First-principles data

C18H20N4O6 (P-1); r²SCAN+rVV10 shifted to the HSE06 gap; refractive index at 589 nm for light polarized at 54° to a: 1.49; refractive index at 589 nm for light polarized at 39° to a: 1.88; index of refraction at 26° to the b-axis for a wavelength of 589 nm: 1.98
potassium lead cerium sulfide K2PbCeS4 (P2/m); r²SCAN+rVV10; electron density-of-states effective mass: 27 m_0; 300 K effective density of conduction-band states NC: 3.6e+21 cm^-3; energy distance from the lowest conduction band to the next: 0.00 eV; mh: 0.96 m_0; hole DOS mass mdh: 1.2 m_0; Nv at room temperature: 3.3e+19 cm^-3